In1 Zn2 in No. 227 was studied in r²SCAN, where its principal EFG component Vzz at the Zn site equals -2.86 ×10²¹ V/m², its EFG asymmetry (Zn) equals 0.00, its magnitude of CQ(Zn) equals 8.44 MHz, its Zn NQR frequency ν_NQR (highest line) equals 2.53 MHz and its principal EFG component Vzz at the In site equals 0.00 ×10²¹ V/m².